strontium platinum gold nitride Sr2PtAuN (space group P4/mmm, No. 123), neutral nitrogen vacancy, 30-atom cell, from the pure elements by vdW-DF3-opt1 (remark: doubtful: it includes the strain energy of another functional's geometry) => E_form 2.03 eV
Mg-Sc-In compound MgSc2In (space group Pmmm, No. 47), neutral indium vacancy, 32-atom cell, from the pure elements by PBEsol => E_form 2.60 eV
RbSiH3 (space group P21/m), neutral Rb interstitial, 30-atom cell, from the pure elements by PET-OMat-S (machine-learned potential) => E_form 1.00 eV
HfZrS3Te (space group P-3m1, No. 164), neutral zirconium vacancy, 36-atom cell, from the pure elements by rVV10 (remark: doubtful) => E_form 4.17 eV